Computed values

Q: What does PET-OMat-S (machine-learned potential) give for V2Ni3Zn (P4/mmm)?
A: The bulk modulus B is 173 GPa.

Q: What does HSE06+D3 give for ordered SiS1.5Se0.5 (P-1) (P-1 order with 50% unlike pairs)?
A: The theoretical density is 2.354 g cm⁻³, the avg. NN distance r_NN is 2.150 Å, the length of lattice vector a is 6.502 Å, the length of lattice vector b is 6.540 Å and the c is 7.948 Å.

Q: What does PBEsol give for RuAgF6 (P-31c) (at 20 GPa)?
A: The maximum local spin moment is 1.496 Bohr magnetons.

Task: estimate the LDA result for CrPt2 (I4/mmm) (remark: doubtful: it includes the strain energy of another functional's geometry).
Answer: ΔH_f -0.25 eV per atom

Q: What does r2SCAN give for Cs3Au2I (C2/m) (C2/m order)?
A: The ΔH_f is -0.83 eV per atom.

Q: What does PBEsol give for Zr4PbC2Se (P-6m2)?
A: The min. optical phonon freq. at Γ (imag. as negative) is 53.83 1/cm.

Task: estimate the HSE06 result for LaMnSiN (P4/nmm) (spins ferromagnetic) (remark: doubtful: it includes the strain energy of another functional's geometry).
Answer: ΔH_f -0.73 eV per atom

Q: What does r²SCAN+D3(BJ) give for PdHF6 (C2/m)?
A: The c is 5.129 Å, the theoretical density is 3.991 g cm⁻³, the avg. NN distance r_NN is 1.596 Å and the lattice angle β of the conventional cell is 117.6 °.